First-principles data

Formula & Space group & Theory & Mean distance d_avg of the 3 nearest atoms from the I site [Å] \\
\hline
CdHgI4 & C2/m, no. 12 & PBE+D3(BJ) & 3.019 \\